DFT results

(11-20)-oriented SrFeO6I surface in P312, slab thickness = 10.4 Å by HISS (remark: not the ground state; doubtful: it includes the strain energy of another functional's geometry) => surface energy 1.68 J/m2
(10-11)-oriented PtAg2 surface in P-3m1, slab thickness = 11.4 Å by PBEsol => surface energy 1.63 J/m2
(101)-oriented MgLa2N2 surface in I4/mmm, slab thickness = 10.8 Å by PBEsol => surface energy 1.14 J/m2
(100)-oriented BaMg2Sn2 surface in P4/nmm, slab thickness = 9.7 Å by LDA (remark: doubtful: it includes the strain energy of another functional's geometry) => surface energy 0.76 J/m2
Cu2O3 in Fdd2, (110) surface, 7.5 Å film by mBEEF (remark: doubtful: it includes the strain energy of another functional's geometry) => surface energy 0.86 J/m2
(010)-oriented ScInZnSe3 surface in P2_1/m, slab thickness = 3.9 Å by PBEsol => surface energy 0.39 J/m2
(110)-oriented RbHgF2Br surface in P2_1/m, slab thickness = 3.9 Å by PBEsol => surface energy 0.11 J/m2
(010)-oriented Tl4InI5 surface in Immm, slab thickness = 3.4 Å by PBEsol => surface energy 0.13 J/m2
(10-11)-oriented hexagonal yttrium(III) oxide surface in P-3m1, slab thickness = 5.5 Å by r2SCAN+D3(BJ) => surface energy 1.91 J/m2; vs lab value: Y2O3 (cubic, Ia-3): mean surface energy 1.66 J/m² (surface enthalpy)
(10-10)-oriented Ti3IrCo2 surface in P-3m1, slab thickness = 11.0 Å by r²SCAN (remark: doubtful) => surface energy 2.60 J/m2
(100)-oriented Bi2S2Se surface in Immm, slab thickness = 12.2 Å by LDA (remark: doubtful: it includes the strain energy of another functional's geometry) => surface energy 0.43 J/m2
SrAg2InGa in Imm2, (010) surface, 6.7 Å film by r2SCAN+SOC (remark: doubtful: it includes the strain energy of another functional's geometry) => surface energy 0.82 J/m2
CdSnS2 in P63mc, (11-20) surface, 9.9 Å film by PBEsol => surface energy 0.21 J/m2
(100)-oriented BaGaAl surface in P4/nmm, slab thickness = 11.1 Å by N12-SX (remark: doubtful: it includes the strain energy of another functional's geometry) => surface energy 0.82 J/m2
Mg3ZnGa4 in Immm, (100) surface, 4.5 Å film by r²SCAN => surface energy 0.65 J/m2
(110)-oriented La3ZnIn2 surface in P4/mmm, slab thickness = 8.0 Å by r2SCAN+SOC (remark: doubtful: it includes the strain energy of another functional's geometry) => surface energy 0.86 J/m2
(11-20)-oriented ordered Hf0.75Ti0.25P surface in P3m1, slab thickness = 5.4 Å by rev-vdW-DF2 (remark: doubtful: it includes the strain energy of another functional's geometry) => surface energy 2.02 J/m2
(001)-oriented V10Mn surface in C2/m, slab thickness = 14.6 Å by r2SCAN+rVV10 => surface energy 3.22 J/m2
(110)-oriented ScHf3Pt2 surface in Pmc2_1, slab thickness = 7.9 Å by BLYP (remark: doubtful: it includes the strain energy of another functional's geometry) => surface energy 1.47 J/m2
(010)-oriented cementite-type Cr3C surface, slab thickness = 9.9 Å by r²SCAN => surface energy 3.63 J/m2
(001)-oriented MoNi2 surface in Cmcm, slab thickness = 6.2 Å by PBEsol => surface energy 2.55 J/m2
(001)-oriented RhPt2 surface in I4_1/amd, slab thickness = 11.6 Å by r2SCAN+rVV10 (remark: doubtful: it includes the strain energy of another functional's geometry) => surface energy 2.79 J/m2
(100)-oriented TaIr surface in Pmma, slab thickness = 13.7 Å by SevenNet-0 (machine-learned potential) => surface energy 1.60 J/m2
(11-20)-oriented Ru2CoNi surface in P-6m2, slab thickness = 3.9 Å by PBEsol => surface energy 3.14 J/m2